Computed values

PBEsol ΔSCF on r2SCAN+rVV10 geometries predicts that a surface Hf atom (bonded to 6 O; 1.5 Å below the adsorbate-free surface's top heavy atom) beside the adsorbed product of the step O-H* + (O)2Hf(NEtMe)2* → (O)3Hf(NEtMe)* + HNEtMe (earlier: Hf(NEtMe)4 binds at O-H and loses NEtMe as HNEtMe, then the grafted group loses NEtMe as HNEtMe to another O-H) on hydroxylated monoclinic HfO2(001), with 7.6 bridging OH per nm² (coverage 0.95 per nm²) (remark: its lab check passed, but had no case like this; its calibration, in a metal, may not carry over; the product may have lower forms; less sure for a transition metal in a compound) has a core-level Hf 4f7/2 binding energy (from the vacuum level of the adsorbate-free surface, calibrated to one measured line) of 20.58 eV.